Calculations on CaPb2MgTe2O12 (No. 109) with r2SCAN+rVV10 yield a calculated density of 6.80 g/cm³, a ΔE vs. competing phases of 40 meV per atom and an E_coh of 4.35 eV/atom.

Calculations on In6Al6SbAs11 (P2221) with r2SCAN+rVV10 yield a calculated density of 4.83 g/cm³, a ΔE vs. competing phases of 25 meV per atom and an E_coh of 3.56 eV/atom.

With DFT-r2SCAN, we obtain for a (10-10)-oriented surface of PdPt3Sn4 (No. 164) an E_vac − E_F of 4.47 eV.

With DFT-r2SCAN, we obtain for Ba2Ti5HO9 (P4/mmm) a magnetic moment per atom of 0.00 μ_B/atom.